Computed values

According to PBEsol+D3(BJ), In2GaAlAs3P (Cm) has a calculated lowest direct band-gap energy E<sub>dir</sub> of 0.512 eV.

According to HSE12, TiMnIrSn (F-43m) has a calculated lowest direct band-gap energy E<sub>dir</sub> of 2.339 eV and a harmonic average of the effective mass of holes over crystal directions of 0.375 m₀.

According to PBEsol, Y3AsSe2 (C2/m) has a near-Fermi-level density of states (DOS, window half-width ≈ 0.4 eV) of 0.401 states/eV per atom and an ω<sub>max</sub>(Γ) of the simulation cell of 219.8 cm-1.

According to r2SCAN, Sn<sub>5</sub>SSe<sub>3</sub>Te (#160) (+1.5% strain applied along the [0001] axis) has an average strain perpendicular to the loading direction of -0.326 %.

According to r2SCAN, Rb<sub>2</sub>AgZrOF<sub>5</sub> (#107) (cell parameters taken from Rb<sub>2</sub>NaZrOF<sub>5</sub>) has a calculated lowest direct band-gap energy E<sub>dir</sub> of 3.762 eV.

At the AM05 level, Ba<sub>2</sub>LuFeO<sub>6</sub> (#225) (remark: not the ground state) shows a largest on-site spin moment of 2.277 μ_B.

At the PBEsol level, YSc<sub>2</sub>In<sub>3</sub>S<sub>6</sub> (#12) (cell parameters taken from YSc<sub>2</sub>In<sub>3</sub>Se<sub>6</sub>) (remark: without LO-TO splitting) shows a maximum zone-center phonon frequency (no LO-TO splitting) of 261 cm-1.

At the HSE12s level, Mg<sub>4</sub>RhAg (#123) shows a calculated energy band gap of 0.0 eV.

At the SevenNet-l3i5 (machine-learned potential) level, Sc<sub>3</sub>HfSn<sub>2</sub>C<sub>2</sub> (#156) (remark: without LO-TO splitting) shows a maximum zone-center phonon frequency (no LO-TO splitting) of 479 cm-1.

According to PBEsol, YSc<sub>3</sub>In<sub>2</sub>N<sub>6</sub> (#156) ((10-10)-plane biaxial strain: +1.5%) has a strain-induced change in total energy of 6.748 meV per atom and an average of the two in-plane principal stresses (tension taken as positive) of 5.784 GPa.

According to PBEsol, Cs<sub>2</sub>LiInI<sub>4</sub> (#10) has a ΔH<sub>f</sub> of -1.3 eV/atom.

At the HSE06+D3 level, Hf<sub>2</sub>SnS<sub>6</sub> (#164) (at 1.5 GPa) shows a volume change of -5.446 %.